Computed values

| Formula | Symmetry | Method | E$_{form}$ [eV/atom] |
|---|---|---|---|
| Al$_{2}$MgGeO$_{6}$ | R3 | SevenNet-l3i5 (machine-learned potential) | -2.55 |